Simulation summary

compound	space group	system	method	distance from the Sc atom to its nearest neighbour, Te (charge -3) [Å]	displacement of the Sc atom from the lattice site (charge -3) [Å]
2H-MoTe2	#194	substitutional scandium on the molybdenum site	HSE06	2.80	0.01